First-principles data

the hafnium titanium niobium germanide Hf2TiNbGe2 [P-4m2] was studied in DFT-r2SCAN, where its density equals 9.94 g/cm³, its energy above competing phases equals -4 meV/atom, its cohesive energy equals 5.99 eV/atom and its states at Fermi level equals 0.50 per eV per atom.